r2SCAN run on Y7CdGa16 (P6/mmm), (10-11) surface, another cut finished: surface energy γ = 1.1 J m-2
r2SCAN run on AgSbSiO5 (Pnna, No. 52), (010) surface finished: surface energy γ = 1.3 J m-2
r2SCAN run on Mo2Tc2C3 (P-6m2), (10-11) surface finished: surface energy γ = 3.4 J m-2
r2SCAN run on CdMgAs4 (F222, No. 22), (111) surface (remark: may be polar) finished: surface energy γ = 0.6 J m-2
r2SCAN run on Al2Mg25O28 (C2/m, No. 12), (20-3) surface finished: surface energy γ = 1.1 J m-2
r2SCAN run on wurtzite-derived zinc titanium nitride, (010) surface finished: surface energy γ = 1.8 J m-2
r2SCAN run on NiAs-type PtSn (P63/mmc), (21-30) surface finished: surface energy γ = 1.1 J m-2
r2SCAN run on ZnBi2O4 (P4/ncc, No. 130), (112) surface finished: surface energy γ = 0.5 J m-2
r2SCAN run on Cu4Pt8Y (I4/mmm, No. 139), (110) surface finished: surface energy γ = 1.6 J m-2
r2SCAN run on Ta3Ti10Sc3Zn8O40 (Pm, No. 6), (10-1) surface finished: surface energy γ = 1.0 J m-2
r2SCAN run on Fe23B6 (Cmmm, No. 65), (010) surface finished: surface energy γ = 2.6 J m-2
r2SCAN+rVV10 run on BiSbSe2S2 (Cmc21), (132) surface finished: surface energy γ = 0.4 J m-2
r2SCAN run on WNaO3 (Im-3, No. 204), (310) surface finished: surface energy γ = 1.2 J m-2
r2SCAN run on SrNb3O6 (P63/mcm), (0001) surface finished: surface energy γ = 1.1 J m-2
r2SCAN run on Hf3ThBa4O12 (P4/mnc, No. 128), (001) surface finished: surface energy γ = 1.0 J m-2
r2SCAN run on Hf2ON2 (C2/c, No. 15), (10-1) surface finished: surface energy γ = 1.7 J m-2
r2SCAN run on Tc2MoB (Cmcm, No. 63), (041) surface finished: surface energy γ = 3.3 J m-2
r2SCAN run on bismuth orthoborate (P2_1/c, No. 14), (11-2) surface finished: surface energy γ = 0.4 J m-2
r2SCAN run on Re5WZr3 (R-3, No. 148), (0001) surface finished: surface energy γ = 2.9 J m-2
r2SCAN run on Ti2Ga2O7 (C2/c, No. 15), (110) surface (remark: perhaps lowered by a distortion) finished: surface energy γ = 1.0 J m-2
r2SCAN run on Zr8Ni9Si7 (Cm), (20-1) surface, no spin finished: surface energy γ = 2.0 J m-2
r2SCAN+rVV10 run on LiHg2InTe4 (I-42m), (110) surface finished: surface energy γ = 0.3 J m-2
r2SCAN+rVV10 run on LaI2Br (Cmcm, No. 63), (023) surface finished: surface energy γ = 0.1 J m-2
r2SCAN run on Sr8O7(O2) (R-3m), (01-15) surface finished: surface energy γ = 0.8 J m-2
r2SCAN+rVV10 run on NiScNd (Pnma, No. 62), (001) surface, no spin finished: surface energy γ = 1.3 J m-2
r2SCAN run on NaGdAg3Ir3S8O32 (C2, No. 5), (111) surface finished: surface energy γ = 0.6 J m-2
r2SCAN run on SnAg2YTe4 (R-3m, No. 166), (01-18) surface finished: surface energy γ = 0.3 J m-2
LDA run on Ru4WZrSc2 (R-3m, No. 166), (01-18) surface finished: surface energy γ = 2.5 J m-2
r2SCAN run on HfNi4As2 (P42/mnm), (210) surface, no spin finished: surface energy γ = 1.6 J m-2
r2SCAN run on RuMg2Si2 (C2/m, No. 12), (001) surface finished: surface energy γ = 1.2 J m-2
r2SCAN run on InAuZn14S16 (I-42m, No. 121), (110) surface finished: surface energy γ = 0.5 J m-2
r2SCAN run on Zn2GeS4 (I-42m, No. 121), (100) surface finished: surface energy γ = 0.5 J m-2